Simulation summary

BaTh3Ag2Ge4 (barium thorium silver germanide) [R-3m], (0001) face
functional: r2SCAN meta-GGA
surface energy: 0.84 J/m²

marcasite-type osmium dinitride(111) surface
functional: r2SCAN meta-GGA
surface energy: 1.80 J/m²

Nb2Sn5 [P4/mbm], (101) surface
functional: r2SCAN+rVV10
remark: perhaps lowered by a distortion
surface energy: 0.65 J/m²

LaPt2Ge2 (lanthanum platinum germanide) [P4/nmm], (103) face
functional: r2SCAN meta-GGA
surface energy: 1.13 J/m²

BeW2S7 (beryllium tungsten sulfide) [C2], (001) face
functional: r2SCAN+rVV10
surface energy: 0.08 J/m²

YAl [Pm-3m], (210) surface
functional: r2SCAN+rVV10
remark: perhaps lowered by a distortion
surface energy: 1.44 J/m²

GeNbS(101) surface [P4/nmm]
functional: r2SCAN+rVV10
surface energy: 0.82 J/m²

Sr3Rh8B6 [Fmmm], (010) surface
functional: r2SCAN meta-GGA
surface energy: 1.70 J/m²

YScAu2 intermetallic [Fm-3m], (331) face
functional: r2SCAN+rVV10
surface energy: 1.42 J/m²

Hg3Te2 [P-3m1], (11-20) surface
functional: r2SCAN meta-GGA
remark: perhaps lowered by a distortion
surface energy: 0.09 J/m²

cubic potassium hexachlorostannate(100) surface [Fm-3m]
functional: r2SCAN+rVV10
remark: perhaps lowered by a distortion
surface energy: 0.26 J/m²

La3PtGe2 (lanthanum platinum germanide) [Pnma], (201) face
functional: r2SCAN meta-GGA
surface energy: 0.95 J/m²

CrTiO5 (chromium titanium oxide) [P-1], (001) face, spin-paired calculation
functional: r2SCAN+rVV10
surface energy: 0.20 J/m²

CuAcO2 (copper actinium oxide) [Pnma], (011) face
functional: r2SCAN+rVV10
surface energy: 0.80 J/m²

CaCu5 intermetallic [P6/mmm], (0001) face
functional: r2SCAN meta-GGA
surface energy: 1.43 J/m²

HN2Ta6(11-22) surface [P-31m]
functional: r2SCAN meta-GGA
surface energy: 2.71 J/m²

CsSrAl5Ge (cesium strontium aluminum germanide) [P4/nmm], (001) face
functional: r2SCAN+rVV10
surface energy: 0.12 J/m²

Pd3Te2 (palladium telluride) [R32], (21-31) face
functional: r2SCAN meta-GGA
surface energy: 0.73 J/m²

ThSi2-type barium digermanide(114) surface
functional: DFT (PBE)
surface energy: 0.53 J/m²

YNiSb (yttrium nickel antimonide) [F-43m], (100) face, spin-paired calculation
functional: r2SCAN meta-GGA
surface energy: 1.29 J/m²

LiDySe2 [R-3m], (0001) surface, another cut
functional: r2SCAN meta-GGA
remark: may be polar
surface energy: 1.04 J/m²

BaNiGe (barium nickel germanide) [Pnma], (100) face, spin-paired calculation
functional: r2SCAN meta-GGA
surface energy: 0.73 J/m²

L12 ScIr3 [Pm-3m], (110) surface
functional: DFT (PBE)
surface energy: 2.27 J/m²

alpha-dysprosium(III) sulfide(201) surface
functional: r2SCAN meta-GGA
remark: may be polar
surface energy: 0.84 J/m²